DFT results

A (110) slab of LaNiSi [I4_1md] (slab thickness = 7.3 Å) was studied in r2SCAN, where its surface formation energy equals 1.2 J/m².